Simulation summary

Compound & Space group & System & Theory & Remark & Result \\
\hline
SrPbLaTaO6 & Cm & on the lattice of BaSrLaTaO6 & SevenNet-0 (machine-learned potential) & without LO-TO splitting & highest-frequency Γ mode without LO–TO splitting 707 cm⁻¹ \\
RbKCaSnO4 & P2/m & - & r²SCAN & - & ΔEf -2.1 eV/atom \\
Hf2NbSb & P4/mmm & - & HSE06 & - & min. optical phonon freq. at Γ (imag. as negative) 102.6 cm⁻¹ \\
Mg4Hg3O7 & I4/mmm & - & r²SCAN & - & theoretical Eg 0.0 eV \\
MgZnPb2Br8 & C2/m & -4.5% [010] uniaxial strain, lateral dimensions fixed & rVV10 & - & min. optical phonon freq. at Γ (imag. as negative) 22.89 cm⁻¹ \\
BaPdAlSi2 & I-4m2 & - & r2SCAN+rVV10 & - & density of states N(E) averaged over approximately EF ± 0.2 eV 0.273 states/eV per atom \\
Pt9Al2In & P-3m1 & - & PET-OMat-S (machine-learned potential) & - & V/N 16 Å³/atom \\
PbCaF4 & I4_1/amd & - & r2SCANh & - & V/N 15 Å³/atom \\